DFT results

Q: What does HSE06 on r²SCAN geometries give for an O atom (bonded to 2 In, 1 Ga and 1 Zn; 2.86 Å from the defect) at an O vacancy holding one H (charge +1; as H on metal; the missing O was bonded to 1 In, 1 Ga and 1 Zn; nearest metals Zn at 1.9 Å, In at 2.1 Å, Ga at 2.7 Å, Zn at 3.4 Å and Zn at 3.4 Å) in InGaZnO$_4$ in a low-density amorphous state at 5.53 g/cm³ (remark: such values missed their lab check; a learned potential made the glass; includes a lasting rearrangement of the glass)?
A: The oxygen-17 quadrupolar coupling C_Q is -2.51 MHz.